Cd5HgS3Se3 in Cm, no. 8, biaxial ε∥ = +1%, (001) plane | MACE-MPA-0 (machine-learned potential) | volume: 28.6 Å³ per atom
Al3P3N8 in R-3m | optB88-vdW (remark: doubtful: it includes the strain energy of another functional's geometry) | ΔEf: -0.97 eV/atom
SbTe in P-3m1 | DFT-r2SCAN (remark: doubtful: it includes the strain energy of another functional's geometry) | ΔEf: -0.09 eV/atom
Zn2Hg2Se3Te in Pm, no. 6, +2.4% [100] uniaxial strain, lateral dimensions fixed | DFT-PBEsol | mean nearest-neighbour distance: 2.566 Å | distance from tellurium to the closest atom in its first coordination shell: 2.648 Å | first-shell Te bond distance (max.): 2.771 Å
CdSiAs2 in I-42d, on the lattice of ZnSiAs2 | mBJ | hole effective mass (harmonic mean over directions): 0.262 m0
Cu3Sn in P63/mmc, +3% uniaxial strain along [1-100] | DFT-PBEsol (remark: doubtful: the k-mesh, or the interpolation on it, may be too coarse) | energy difference ΔE with respect to the unstrained lattice: 2.517 meV atom⁻¹
Ni2GeSi in Pmc2_1, no. 26, uniaxial strain ∥ [100]: +1.5% | DFT-PBEsol | a-axis length: 3.438 Å | unit-cell parameter b: 5.595 Å | unit-cell parameter c: 5.195 Å | mass density: 7.248 g cm⁻³ | mean nearest-neighbour distance: 2.292 Å | distance from germanium to the closest atom in its first coordination shell: 2.317 Å
L12-ordered Fe3Pt | PET-OMat-S (machine-learned potential) | ΔEf: -0.08 eV/atom